First-principles data

- Sr4HfPbO8 (No. 10): HSE06 hybrid DFT theoretical E_g^dir 3.537 eV
- Hg3Se2Te (C2): M11-L theoretical E_g^dir 1.157 eV
- wurtzite ZnS (P63mc), +0.75% shear strain between [0001] and [1-100]: r2SCAN meta-GGA theoretical E_g^dir 2.775 eV; vs experimental value: unstrained ZnS (2H, P63mc): band gap 3.91 eV (2 K, gap at Gamma)
- HgAlSbTe (No. 160): TPSSh theoretical E_g^dir 0.831 eV
- Ga4BP5 (No. 119): DFT-LDA theoretical E_g^dir 0.584 eV
- Hf3N4 (C2/m): GGA-PBEsol theoretical E_g^dir 0.995 eV; vs experimental value: Hf3N4 (cubic Th3P4 type, I-43d): band gap 1.8 eV (nearly direct; spectroscopy combined with theory, soft X-ray spectroscopy)
- Ga5AlAs6 (No. 21): vdW-DF3-opt1 theoretical E_g^dir 0.499 eV
- thallium bismuth selenide (TlBiSe2) (No. 160): evGW0@r2SCAN theoretical E_g^dir 0.902 eV
- ordered Ge0.2Si0.8C (No. 44), using the SnSi4C5 cell parameters: DD-r2SCANH theoretical E_g^dir 2.556 eV
- RbNbO3 (R3m), on the lattice of KNbO3: LDA (VWN) theoretical E_g^dir 3.222 eV
- GaAl4As4Sb (No. 119): HSE06 hybrid DFT theoretical E_g^dir 1.662 eV
- Na3In2GaO6 (No. 162), +1% axial strain in the [0001] direction: optB88-vdW theoretical E_g^dir 2.237 eV
- BeCuGaSe3 (No. 8): HSE06 hybrid DFT theoretical E_g^dir 1.816 eV
- O1-nickel dioxide (No. 164), uniaxial [1-100] strain of +1.5%, laterally clamped: rev-vdW-DF2 theoretical E_g^dir 0.927 eV
- LuTaS4 (C2/c), +1.5% uniaxial strain along [001], other dimensions held: MS0 theoretical E_g^dir 0.987 eV
- InAl3SbAs3 (No. 156), -1.5% (10-10) biaxial strain: r2SCAN meta-GGA theoretical E_g^dir 0.872 eV
- Ca2Cd3Se4Te (Cm), +0.75% uniaxial strain along [100]: MS-PBEl theoretical E_g^dir 1.441 eV
- aluminum arsenide (AlAs), -1% (111) biaxial strain: HSE06 hybrid DFT theoretical E_g^dir 2.962 eV; vs experimental value: unstrained AlAs (zinc blende, F-43m): smallest direct gap 3.03 eV (300 K)
- MgZnSSe (R3m), at 1.5 GPa: GGA-PBEsol theoretical E_g^dir 1.627 eV
- BeHgZnS3 (No. 44), -1.5% (100) biaxial strain: ωB97X theoretical E_g^dir 7.188 eV
- In2Ga3BN6 (No. 25): r2SCAN+SOC theoretical E_g^dir 1.009 eV
- BaMo2O4 (No. 74): HSE06 hybrid DFT theoretical E_g^dir 2.650 eV, maximum spin magnetic moment on a single atom 1.904 μB
- ordered In0.75Al0.25N (No. 6): RS-DDH theoretical E_g^dir 1.430 eV
- ordered Na0.4K0.6Br (No. 12), using the Na2Tl3Br5 cell parameters: HSE12s theoretical E_g^dir 5.396 eV